Calculated properties

formula; space group; theory; result
Cd4S3Se; P3m1; PET-MAD-S 1.6 (machine-learned potential); "average κL at 300 K 5.873 W m-1 K-1; κph(300 K) perpendicular to the c axis 6.803 W m-1 K-1; c-axis lattice thermal conductivity at 300 K 4.012 W m-1 K-1; mean κ_lat of the monoisotopic crystal at T = 300 K 6.046 W m-1 K-1"
AlGa3Sb4; P-43m; r²SCAN; "average κL at 300 K 40.14 W m-1 K-1; mean κ_lat of the monoisotopic crystal at T = 300 K 41.03 W m-1 K-1"
In2AlP3; P3m1; PET-OMAD-S (machine-learned potential); "average κL at 300 K 28.50 W m-1 K-1; κph(300 K) perpendicular to the c axis 32.04 W m-1 K-1; c-axis lattice thermal conductivity at 300 K 21.43 W m-1 K-1; mean κ_lat of the monoisotopic crystal at T = 300 K 28.59 W m-1 K-1"
Ga5BAs6; Pmm2; PET-OMAD-S+D3(BJ) (machine-learned potential); "average κL at 300 K 19.08 W m-1 K-1; mean κ_lat of the monoisotopic crystal at T = 300 K 19.38 W m-1 K-1"